LAK on r²SCAN geometries predicts that an In atom (bonded to 6 O; to 5 O without the defect; 2.53 Å from the defect) at interstitial H (charge +1; as a hydroxyl; nearest metals Zn at 2.3 Å, In at 2.5 Å, Zn at 2.6 Å, Ga at 2.6 Å and Zn at 2.8 Å) in amorphous-phase InGaZnO<sub>4</sub> (remark: such values missed their lab check, which had only other elements; a learned potential made the glass) has a quadrupole coupling constant C_Q of ¹¹⁵In of -219 MHz.